DFT results

HSE06 hybrid DFT run on Bi₂SeO₆ (space group Cmce, #64) finished: calculated energy gap = 1.74 eV
evGW0@r2SCAN run on Sr3PbS4 (space group P4/mmm) finished: calculated energy gap = 2.24 eV